Simulation summary

According to RPBE on rescaled r²SCAN geometries, a free-standing [100] nanowire (d = 1.2 nm) of cobalt disilicide (space group Fm-3m) (periodic Co16Si32 cell of 48 atoms, current parallel to the wire, at 300 K) (remark: not checked against measurements; functionals differ widely on its moments; its moments gain little, and may vanish with more k-points) has a ballistic conductance of 4.33 G₀, a ballistic conductance per cross-sectional area of 0.290 ×10¹⁵ S/m², a ratio to the bulk's ballistic conductance per area of 0.368 and a ratio to the bulk's conductivity (at the same constant relaxation time) of 0.124.
At the PBEsol on rescaled r²SCAN geometries level, a free-standing [110] nanowire (d = 0.41 nm) of tantalum phosphide (space group I4_1md) (periodic Ta2P2 cell of 4 atoms, current parallel to the wire, at 300 K) (remark: not checked against measurements) shows a ballistic conductance (Fermi level shifted by -0.2 eV) of 2.25 G₀, a ballistic conductance (Fermi level shifted by -0.1 eV) of 2.51 G₀, a ballistic conductance (Fermi level shifted by +0.1 eV) of 2.00 G₀ and a ballistic conductance (Fermi level shifted by +0.2 eV) of 2.00 G₀.
At the PBEsol + non-self-consistent spin-orbit coupling on rescaled r²SCAN geometries level, a free-standing [100] nanowire (d = 0.84 nm) of rhodium silicide (space group P2_13) (periodic Rh10Si10 cell of 20 atoms, current parallel to the wire, at 300 K) (remark: not checked against measurements) shows a ballistic conductance (Fermi level shifted by -0.2 eV) of 2.78 G₀, a ballistic conductance (Fermi level shifted by -0.1 eV) of 1.98 G₀, a ballistic conductance (Fermi level shifted by +0.1 eV) of 2.14 G₀ and a ballistic conductance (Fermi level shifted by +0.2 eV) of 2.91 G₀.
According to RPBE on rescaled r²SCAN geometries, a free-standing [110] nanowire (d = 1.21 nm) of titanium nitride (space group Fm-3m) (periodic Ti18N18 cell of 36 atoms, current parallel to the wire, at 300 K) (remark: not checked against measurements; very sensitive to the Fermi level) has a ballistic conductance (Fermi level shifted by -0.2 eV) of 4.67 G₀, a ballistic conductance (Fermi level shifted by -0.1 eV) of 3.86 G₀, a ballistic conductance (Fermi level shifted by +0.1 eV) of 5.06 G₀ and a ballistic conductance (Fermi level shifted by +0.2 eV) of 6.30 G₀.
According to PBEsol on rescaled r²SCAN geometries, a free-standing 0.56 nm diameter [010] nanowire of TiSi (space group Pnma) (6 atoms per repeat, as Ti3Si3, 300 K, current along the wire) (remark: not checked against measurements) has a ballistic conductance (Fermi level shifted by -0.2 eV) of 1.97 G₀, a ballistic conductance (Fermi level shifted by -0.1 eV) of 1.93 G₀, a ballistic conductance (Fermi level shifted by +0.1 eV) of 1.31 G₀ and a ballistic conductance (Fermi level shifted by +0.2 eV) of 1.54 G₀.
According to RPBE on rescaled r²SCAN geometries, a free-standing [100] nanowire (d = 0.62 nm) of tungsten (space group Im-3m) (6 atoms/cell, 300 K, I ∥ wire axis) (remark: not checked against measurements; very sensitive to the Fermi level) has a ballistic conductance (Fermi level shifted by -0.2 eV) of 8.99 G₀, a ballistic conductance (Fermi level shifted by -0.1 eV) of 8.38 G₀, a ballistic conductance (Fermi level shifted by +0.1 eV) of 1.62 G₀ and a ballistic conductance (Fermi level shifted by +0.2 eV) of 2.87 G₀.
According to PBEsol on rescaled r²SCAN geometries, a free-standing [100] nanowire (d = 0.82 nm) of rhodium aluminide (space group Pm-3m) (periodic Al6Rh6 cell of 12 atoms, current parallel to the wire, at 300 K) (remark: not checked against measurements) has a ballistic conductance (Fermi level shifted by -0.2 eV) of 5.95 G₀, a ballistic conductance (Fermi level shifted by -0.1 eV) of 5.99 G₀, a ballistic conductance (Fermi level shifted by +0.1 eV) of 5.99 G₀ and a ballistic conductance (Fermi level shifted by +0.2 eV) of 5.64 G₀.
According to PBEsol on rescaled r²SCAN geometries, a free-standing [110] nanowire (d = 1.29 nm) of niobium arsenide (space group I4_1md) (periodic Nb18As18 cell of 36 atoms, current parallel to the wire, at 300 K) (remark: not checked against measurements; partly reconstructed from the ideal cut; the k-mesh may miscount a channel) has a ballistic conductance (Fermi level shifted by -0.2 eV) of 5.54 G₀, a ballistic conductance (Fermi level shifted by -0.1 eV) of 5.44 G₀, a ballistic conductance (Fermi level shifted by +0.1 eV) of 4.03 G₀ and a ballistic conductance (Fermi level shifted by +0.2 eV) of 4.29 G₀.